PBEsol predicts that Li3Cu6Al [No. 11] has a bulk modulus of 84 GPa.
HSE06 gives Ca3Y2Si3O12 [No. 230] a calculated least direct gap of 5.67 eV.
r2SCAN predicts that a Cu8Ga7BO16(0 1 1) slab [No. 1] has a surface energy of 0.9 J/m2.
r2SCAN predicts that HfIr2 [I41/amd] has a root-mean-square Fermi velocity of 5.17 10⁵ m/s, a plasma frequency along a of 5.48 eV, a plasma frequency along b of 5.48 eV and a plasma frequency along c of 2.84 eV.
r2SCAN predicts that an YAgTe2(1 0 0) slab [No. 113] has an adsorption energy of whole H2 in r2SCAN of -0.19 eV.
r2SCAN gives Fe4Co8Ga3Ge [No. 166] a largest atomic moment of 2.99 μB, a magnetisation of 1.35 T, a size of the spin polarisation at Fermi level of 40 % and a lead of parallel spins over the best other order of 92 meV per magnetic atom.
Experiment gives YAlO3 (Pnma) a density of 5.37 g/cm³ (perovskite, single crystal). r2SCAN predicts that yttrium orthoaluminate perovskite has a density of 5.35 g/cm³, an energy above competing phases of -2 meV/atom and a cohesive energy of 6.88 eV/atom.
rev-vdW-DF2 predicts that CaZn2As2 [P-3m1] has an energy of formation of -0.7 eV/atom.
r2SCAN predicts that Mn3Pd12Ga [No. 123] has a volume of 15 Å³/atom.
r2SCAN+rVV10 gives Y2Sc2O [No. 123] a share of the equilibrium shape on {001} of 8.3 %.
r2SCAN gives BeGeN2 [Pmc21] a density of 4.96 g/cm³, an energy above competing phases of -164 meV/atom and a cohesive energy of 5.08 eV/atom.
r2SCAN+rVV10 gives matlockite-type SrClF [P4/nmm] a density of 4.05 g/cm³, an energy above competing phases of -63 meV/atom and a cohesive energy of 5.06 eV/atom.